compound & space group & system & theory & remark & net spin moment of the cell [μB] & largest spin moment on one atom [μB] \\
\hline
reidite (ZrSiO4) & I41/a & N substituting for O, 12.5% N & r2SCAN & - & 1 & 0.543 \\
half-Heusler CoSbZr & - & tin atom occupying an antimony lattice site, 1 in 8 & r2SCAN & doubtful & 0.413 & 0.051 \\
F₃Y & #221 & manganese atom occupying an yttrium lattice site, 1 in 8 & PBE & - & 4 & 3.917 \\
alpha-Cr₂O₃ & - & neutral interstitial copper, 40-atom cell & r2SCAN+rVV10 & doubtful & 0.003 & 2.795 \\
2H-Se₂W & #194 & bismuth atom occupying a selenium lattice site, 1 in 16 & r2SCAN & doubtful: the moment doesn't fit the electron count, so bands are partly filled on this k-mesh & 0.864 & 0.121 \\
Cs2PdCl4 & P4/mmm & neutral Pd vacancy, 28-atom cell & PBE & - & 0.000 & 0.000 \\
TaFeSb & I-4m2 & neutral Ta vacancy, under -0.5% of biaxial strain in the (001) plane (on the ordered crystal's own axes), 24-atom cell & PBEsol & - & 1.091 & 0.320 \\
AlGaIn₂P₄ & #156 & mercury atom occupying an aluminum lattice site, 1 in 4 & PBE & doubtful & 0.214 & 0.015 \\